Simulation summary

At the DFT-LDA level, monoclinic (P21/c) HfO2 with Ba on 3.12% of the cation sites and compensating vacancies on 1.56% of the O sites (clamped to the polar phase's (001) plane at +2% biaxial strain, in its own lowest orientation, one quasi-random Hf31BaO63 cell) (remark: not checked against measurements) shows a computed band gap (counting any defect levels) of 3.9 eV.

According to r2SCAN+rVV10, perovskite SrTiO3 with 1 Zr for Ti in 4 formula units ((001) film clamped to the lattice of SrVO3, space group P4) (remark: not checked against measurements; for one orientation of the dopants) has a computed band gap of 2.6 eV.

At the DD-PBE0 on r2SCAN+rVV10 geometries level, Be-doped rock-salt MgO (1 Be replacing Mg in 16 formula units) ((111) film at +1% biaxial strain, space group Cm) (remark: not checked against measurements) shows a computed band gap of 7.7 eV.

At the HSE06 on r2SCAN+rVV10 geometries level, the 180° domain wall on (21-30) in wurtzite CuI (an IDB* with a kink every 2½ cells, whose step moves those kinks) (remark: not checked against measurements; small changes of the gap are unreliable) shows a computed band gap (of a single domain, on the supercell's k-mesh) of 2.6 eV, a computed band gap (with the walls, on the supercell's k-mesh) of 2.6 eV, a valence band edge relative to a single domain's of -0.04 eV and a conduction band edge relative to a single domain's of -0.09 eV.

According to optB86b-vdW, an antiparallel bilayer of CdI2-type ZnCl2 on H-MoTe2 in AbA CbA stacking (sites lettered from the bottom, anions in capitals, strained to a common lattice) (remark: not checked against measurements) has a computed band gap of 1.1 eV.

At the HSE06 on r2SCAN+rVV10 geometries level, ZrO2 in the monoclinic P21/c phase, Ta substituting on 12.5% of cation sites and N on 6.25% of anion sites (stress-free, one quasi-random Zr28Ta4O60N4 cell) (remark: not checked against measurements) shows a computed band gap (counting any defect levels) of 4.4 eV.

According to HSE06 on r2SCAN+rVV10 geometries, the antipolar Pbca polymorph of ZrO2 containing 6.25% scandium in its cation sublattice and 3.12% fluorine in its anion sublattice (stress-free, one quasi-random Zr30Sc2O62F2 cell) (remark: not checked against measurements) has a computed band gap (counting any defect levels) of 5.5 eV.

At the HSE06 on r2SCAN+rVV10 geometries level, anatase TiO2 with 1 Al for Ti and 1 interstitial Li in 16 formula units (lowest arrangement found, stress-free, space group C2) (remark: not checked against measurements) shows a computed band gap of 3.7 eV.

At the HSE06 on r2SCAN+rVV10 geometries level, wurtzite AlN doped with 8.33% Gd on the cation sites ((0001) film at -1% biaxial strain, one quasi-random Al44Gd4N48 cell, lowest unconstrained path found for polarization reversal in 48 formula units) (remark: 4f levels left out) shows a computed band gap (at the transition state) of 4.4 eV.

According to HSE06 on r2SCAN+rVV10 geometries, the α-PbO2-type polymorph of TiO2 with 2 substitutional Y (Ti site) and 1 O vacancy per 16 TiO2 units (lowest arrangement found, stress-free, space group P1) (remark: not checked against measurements; the α-PbO2-type cell is partly reconstructed; the α-PbO2-type cell's phonons weren't tested) has a computed band gap of 4.2 eV.

At the HSE level, monoclinic (P21/c) ZrO2 with Zn on 6.25% of the cation sites and compensating vacancies on 3.12% of the O sites (stress-free, one quasi-random Zr30Zn2O62 cell) (remark: not checked against measurements) shows a computed band gap (counting any defect levels) of 5.1 eV.

According to HSE06 on r2SCAN+rVV10 geometries, O-deficient orthorhombic Pca2_1 ZrO2 with uncompensated vacancies on 1.56% of the O sites (stress-free, Zr32O63 cell, uniform polarization reversal with the polar and spacer layers swapping roles) has a computed band gap (at the transition state) of 2.2 eV.